Computed values

The 99Ru Mössbauer spectrum of Ru4TaY3 in P4/mmm, no. 123 was studied in r2SCAN, where its mean isomer shift against Ru metal equals -0.14 mm/s.